formula & symmetry & system & theory & result \\
\hline
Nb2Pt3 & C2/m & Au substituting for Pt (next to 8 Nb and 4 Pt), 1 in 21 & r2SCAN & lattice parameter along the a axis 4.899 angstrom; lattice constant b 14.31 angstrom; unit-cell parameter c 2.801 angstrom; average distance from the impurity site to the 12 nearest atoms 2.885 angstrom; atomic volume change ΔΩ/Ω_0 0.387 % \\
AlC2Ta & P3m1 & Si dopant on an Al site (Si(Al)), 1 in every 9 substituted & r2SCAN & lattice parameter along the a axis 3.516 angstrom; unit-cell parameter c 4.656 angstrom; average distance from the impurity site to the 5 nearest atoms 2.098 angstrom; atomic volume change ΔΩ/Ω_0 0.678 % \\
Ag2Br4LiRb & I222 & - & r2SCAN & lattice parameter along the a axis 7.166 angstrom; lattice constant b 7.767 angstrom; unit-cell parameter c 8.554 angstrom \\
AuNb2Pt9 & P4/mmm & Ta dopant on a Nb site (Ta(Nb)), 1 in every 8 substituted & r2SCAN & lattice parameter along the a axis 3.983 angstrom; unit-cell parameter c 11.89 angstrom; average distance from the impurity site to the 12 nearest atoms 2.787 angstrom; atomic volume change ΔΩ/Ω_0 -0.015 % \\
GePdZr & Pnma & Sn dopant on a Ge site (Sn(Ge)), 1 in every 8 substituted & r2SCAN & lattice parameter along the a axis 6.752 angstrom; lattice constant b 3.994 angstrom; unit-cell parameter c 7.773 angstrom; average distance from the impurity site to the 9 nearest atoms 2.808 angstrom; atomic volume change ΔΩ/Ω_0 1.965 % \\
MgAgCl3 & P-31m & - & r2SCAN & lattice parameter along the a axis 6.605 angstrom; unit-cell parameter c 6.084 angstrom; calculated density 3.446 g/cm^3; nearest-neighbor distance averaged over all atoms 2.496 angstrom; shortest interatomic contact 2.492 angstrom \\
AlBa2PPt6 & R-3m & - & r2SCAN & lattice parameter along the a axis 6.544 angstrom; unit-cell parameter c 17.05 angstrom; calculated density 11.84 g/cm^3; nearest-neighbor distance averaged over all atoms 2.584 angstrom; shortest interatomic contact 2.373 angstrom \\
AuInN2Ti4 & P-6m2 & Si dopant on an In site (Si(In)), 1 in every 4 substituted & r2SCAN & lattice parameter along the a axis 3.042 angstrom; unit-cell parameter c 13.59 angstrom; average distance from the impurity site to the 12 nearest atoms 2.956 angstrom; atomic volume change ΔΩ/Ω_0 -1.901 % \\
Hf2CSn & R3m & - & r2SCAN & lattice parameter along the a axis 3.317 angstrom; unit-cell parameter c 21.85 angstrom \\
Cu2MnS4Zr & Fmm2 & Cd dopant on a Cu site (Cd(Cu)), 1 in every 8 substituted & PBEsol & lattice parameter along the a axis 7.655 angstrom; lattice constant b 7.656 angstrom; unit-cell parameter c 10.60 angstrom; average distance from the impurity site to the 4 nearest atoms 2.525 angstrom; atomic volume change ΔΩ/Ω_0 0.037 % \\
BaCu2F2S2Sr & P4mm & - & r2SCAN & lattice parameter along the a axis 4.012 angstrom; unit-cell parameter c 8.880 angstrom \\
ordered In1.5Ga1.5Se4 & R-3m & - & r2SCAN & lattice parameter along the a axis 7.988 angstrom; unit-cell parameter c 18.97 angstrom \\